Task: estimate the r²SCAN+rVV10 with HSE06 band edges result for vanadium replacing B in hexagonal boron nitride (remark: less sure for a partly filled d or f shell; the host's gap may be too narrow; this method missed its lab check).
Answer: transition level above valence band (+1/0) 2.23 eV, transition level below conduction band (+1/0) 3.28 eV, transition level above valence band (0/-1) 4.49 eV and transition level below conduction band (0/-1) 1.03 eV